Calculated properties

When the band of the bend of OH bonded to Si (mixed with the motion of the slab's own bonds; one mode per cell) at the reacting site before the step O-HfCl3* + H2 → O-HfHCl2* + HCl (earlier: HfCl4 binds at O-H and loses Cl as HCl) on (101) surface of α-cristobalite SiO₂ with 4.9 Q³ silanols/nm² (1.6 nm² surface cell) is calculated with rev-vdW-DF2 (remark: such values missed their lab check in r2SCAN+rVV10; less sure, as it couples to atoms that were held), the wave number (harmonic) is 843 cm-1.